{"compound": "LaAg2", "space_group": "Imma", "system": "r2SCAN structure, axes a < b < c", "method": "PBEsol + Boltzmann transport with a constant mean free path", "remark": "the same calculation in r2SCAN missed its lab check; a component's sign depends on the scattering that is assumed", "ordinary low-field Hall coefficient RH for B ∥ a at 295 K (negative for electrons) [×10⁻¹⁰ m³/C]": -3.11, "low-field Hall coefficient R0 for H ∥ b at T = 295 K [×10⁻¹⁰ m³/C]": 0.394, "ordinary Hall coefficient R0 in the low-field limit (T = 295 K, H ∥ c, negative for electrons) [×10⁻¹⁰ m³/C]": -0.060, "ordinary RH at 295 K (low-field limit, directional average, negative if electron-like) [×10⁻¹⁰ m³/C]": -0.924}
{"compound": "single gas-phase pair of neutral Si and Sr atoms", "system": "pair potential normalized to the Coulomb repulsion of the bare nuclei, lowest electronic state obtained", "method": "scalar-relativistic r2SCAN", "remark": "not checked against measurements", "interatomic screening function at 0.2 Å separation": 0.260, "interatomic screening function at 0.25 Å separation": 0.201, "interatomic screening function at 0.3 Å separation": 0.157, "interatomic screening function at 0.35 Å separation": 0.125, "interatomic screening function at 0.4 Å separation": 0.103, "interatomic screening function at 0.45 Å separation": 0.0859}
{"compound": "lithium tantalate", "space_group": "R3c", "system": "LiNbO3-type crystal, [2-1-10] compressive loading, cell otherwise free to relax", "method": "DFT-r2SCAN", "E (small strain) [GPa]": 216}
{"compound": "an O vacancy with added F near the interface of amorphous Al2O3 on amorphous In3GaZn2O8", "system": "5.2 Å into the amorphous Al2O3 from interface 1", "method": "DFT-HSE06", "remark": "one site in one model", "total spin magnetization in charge state +1 [μB]": 0.00, "F–Al bond length, the shortest bond of the F atom, in charge state +1 [Å]": 1.805, "IAO partial charge on F (charge state +1) [e]": -0.47}